According to RPBE+D4, H diffusion along the coincidence interface of Ru(0001) with two sheets of graphene (13:16 interface supercell, layers twisted by 13.9°, graphene lattice strained -1% and -1%) (remark: the same calculation in r2SCAN missed its lab check; an idealized interface; its electronic state is unsure; its dispersion energy is unsure) has an energy penalty for substitutional occupancy by H relative to its most stable state there of 1.34 eV and an energy difference between interstitial H and the most stable state of H there of 0.00 eV. According to RPBE, H transport along the Σ9 (114) symmetric [1-10]-tilt grain boundary in face-centered cubic Rh (remark: the same calculation in r2SCAN missed its lab check) has an energy penalty for substitutional occupancy by H relative to its most stable state there of 1.08 eV and an energy difference between interstitial H and the most stable state of H there of 0.00 eV.